With AM05, we obtain for zinc blende boron phosphide ([110], [001] shear strain component = +4.5%) an energy relative to the unstrained cell of 13.59 meV/atom and a shear stress of 8.226 GPa.
With DFT-r2SCAN, we obtain for CaBi2SnO6 (space group R3) (+0.5% uniaxial strain along [11-20]) a lowest optical phonon at the zone centre (negative if imaginary) of 65.44 cm⁻¹, a mean electronic relative permittivity of 5.034 and a long-wavelength refractive index (mean over directions) of 2.244.
In the lab, unstrained CdS (cubic, F-43m) shows a density of 4.82 g/cm³. Calculations on cubic cadmium sulphide (space group F-43m, no. 216) (ε_[110] = +2%, uniaxial) with DFT-r2SCAN yield a density of 4.690 g/cm³, a mean distance to the nearest neighbour of 2.550 Å, a shortest distance from Cd to its first shell of neighbours of 2.550 Å, a longest distance from Cd to its first shell of neighbours of 2.554 Å and a mean transverse strain of -0.750 %.
With SevenNet-0 (machine-learned potential), we obtain for CdCuAgSiSe4 (space group I-4, no. 82) (ε_[110] = +3.6%, uniaxial) a lowest optical phonon at the zone centre (negative if imaginary) of 36.32 cm⁻¹.